Computed values

r2SCAN+rVV10 run on densified glassy SiO₂, one NH3 molecule (remark: not checked against measurements; the glass is a bond-switching model; in some cells a lower path may be missing, or one of the path's saddles is unconfirmed, so the barrier may be too low) finished: barrier to permeation (highest point of the easiest path through the glass, relative to the free gas, median over 5 cells) = 0.93 eV, barrier to permeation with zero-point energy (highest point of the easiest path through the glass, relative to the free gas, median over 5 cells) = 1.11 eV, barrier to diffusion (highest point of the easiest path through the glass, relative to the lowest site, median over 5 cells) = 1.54 eV, barrier to diffusion with zero-point energy (highest point of the easiest path through the glass, relative to the lowest site, median over 5 cells) = 1.58 eV
PBE0-D3(BJ) on r2SCAN+rVV10 geometries run on amorphous organosilicate dielectric (SiCOH) averaging 0.67 methyl groups per silicon atom (simulated as Si₂₇C₁₈O₄₅H₅₄), one H2O molecule (remark: not checked against measurements; the glass is a bond-switching model; in some cells a lower path may be missing, or the top is approximate, as no saddle converged) finished: barrier to permeation (highest point of the easiest path through the glass, relative to the free gas, median over 5 cells) = -0.07 eV, barrier to diffusion (highest point of the easiest path through the glass, relative to the lowest site, median over 5 cells) = 0.33 eV